Calculated properties

crystal	symmetry	system	method	remark	result
one additional N atom incorporated in an amorphous Ta50C25N25 matrix	-	in one cell, at the most stable site, with nearby atoms Ta 2.02, Ta 2.06, Ta 2.12, Ta 2.27, Ta 2.58 Å away, without zero-point energy	PBEsol on rescaled r²SCAN geometries	not checked against measurements; a cell of the glass isn't fully settled; a most stable site has a host atom moved to another place, and a lower one may have been missed; a learned potential made the glass	energy of solution per solute atom at the most favorable site with respect to gas-phase N2 -2.36 eV
wurtzite GaN	-	zinc-on-gallium substitution next to a lithium-on-gallium substitution, net spin 1 μB at charge 0 and 2 μB at charge -1, in a metastable form at charge -1	HISS	from an extrapolated curve; such barriers missed their lab check, and real ones can be far lower	classical thermal barrier for hole capture from the 1D configuration-coordinate model, starting charge state -1 1.67 eV
CuAu-I ordered InGaAs2	P-4m2	Re on Ga's site, In and Ga in alternate (001) planes (the real alloy is mostly random), charge 0	DFT-r2SCAN	such values missed their lab check, which had only other elements; one k-point can split like atoms by about 0.3 eV	initial-state contribution to the Ga 2p XPS binding-energy shift from the pristine crystal, averaged over 4 atoms 4.1 Å from the defect centre -0.07 eV; initial-state contribution to the In 3d XPS binding-energy shift from the pristine crystal, averaged over 7 atoms 4.2 Å from the defect centre -0.04 eV
monoclinic Ga2O3	-	germanium-on-gallium substitution next to a calcium-on-gallium substitution, charge +1, spin 1/2, on the Ga site with 4 O at a mean 1.84 Å and the Ga site with 6 O at a mean 2.00 Å, about C1 symmetry, nucleus: Ge with 4 O at 1.73 to 1.77 Å, part of the defect, 4.85 Å from the atom with the most spin	PBEsol on HSE06 geometries	-	germanium-73 quadrupole coupling constant (QCC) -28.5 MHz; net spin within the atom's Voronoi cell 0.000 electrons
Zn/Si co-substituted wurtzite AlN with cation-site fractions of 16.7% Zn and 16.7% Si	-	(0001) film at -3% biaxial strain, one quasi-random Al32Zn8Si8N48 cell, uniform polarization reversal through the layered hexagonal structure	DFT-PBEsol	the same calculation in r2SCAN+rVV10 missed its lab check; real films switch at far lower fields	ideal coercive field from the steepest point of the switching energy profile, forward 57.1 MV/cm; theoretical intrinsic coercivity from the steepest slope of the polarization-reversal path, backward 59.0 MV/cm
α-cristobalite SiO2(101) with 4.9 single silanols per nm²	-	surface O atom (bonded to H and Si, and to Al of the adsorbate; 0.1 Å below the adsorbate-free surface's top heavy atom) beside the adsorbed product of the step O-AlEt2* → O-AlHEt* + CH2=CH2 (earlier: AlEt3 monomer binds at O-H and loses Et as C2H6), coverage 0.61 per nm²	r²SCAN on r²SCAN+rVV10 geometries	the product may have lower forms	ground-state q_Bader(O) -1.52 e; final-state Bader charge of O, including the core-hole charge -0.92 e
pristine InP (110) facet	-	S atom (in F3S, which has no bond to the surface; bonded to 3 F) of reacted SF6 (split into F3S (with no bond to the surface), 2 × F (on In) and F (on P)), coverage 0.68 per nm²	PBEsol ΔSCF on r²SCAN+rVV10 geometries	its lab check passed, but had no case like this; other products may be lower; less sure, as electrons probably drifted into a level that the hole pulls down; a charge-transfer final state, so the main line may lie higher; functionals disagree widely	S 2p3/2 BE (vs. E_vac of the adsorbate-free surface, one-point calibration to experiment) 174.11 eV
interstitial O in amorphous Ga-Zn-O with an Ga/Zn atomic ratio of 1/2	-	at a site where it rests at charge 0 as a peroxide ion, with O bonded to Ga at 1.89 Å, Zn at 1.98 Å, and O bonded to Zn at 1.96 Å, Zn at 1.98 Å	DD-PBE0	a learned potential made the glass; not checked against measurements, and a related check on crystals missed; one site in one model; includes a lasting rearrangement of the glass	trap depth Ec − Et (0/2-) 2.01 eV
amorphous In-Zn oxide (In:Zn = 1:3)	-	In atom (bonded to 5 O; 3.67 Å from the defect) at an O vacancy holding two H (charge 0; as two H on metals; the missing O was bonded to 3 In and 1 Zn; nearest metals In at 1.7 Å, Zn at 2.3 Å, In at 2.4 Å, In at 2.7 Å and In at 3.6 Å)	DFT-r2SCAN	not checked against measurements; a learned potential made the glass; with the core hole its sign may differ	initial-state In 1s core-level binding energy shift relative to the In average in the defect-free film -0.06 eV; initial-state ΔBE(In 1s) vs. the same atom without the defect 0.08 eV
ordered Hf0.5Zr0.5O2	Cmmm	cerium-on-zirconium substitution	DFT-HSE06	this charge state isn't settled	r_min(Ce–O), charge state q = +2 2.09 Å; Ce displacement from the ideal lattice site, charge state +2 0.50 Å
atomic Pt on a single HfS2 sheet (1T polytype, isolated adatom)	-	-	r²SCAN+rVV10	-	adatom–S bond length (shortest) at the lowest-barrier diffusion transition state 2.22 Å; saddle-point height over the outermost atom of the clean surface, lowest-energy hopping path 0.29 Å; atoms-in-molecules (AIM) charge at the saddle point of the minimum-barrier hop -0.25 e; absolute Hirshfeld spin moment of the adatom at the saddle point of the easiest hop 0.00 μB
h-BN-like ZnO with 8.33% Cd substitution on the cation sublattice, layers constrained to be planar	-	clamped to the wurtzite phase's (0001) plane at +3% biaxial strain, one quasi-random Zn44Cd4O48 cell	DFT-PBEsol	not checked against measurements	energy relative to the wz film 114.7 meV per formula unit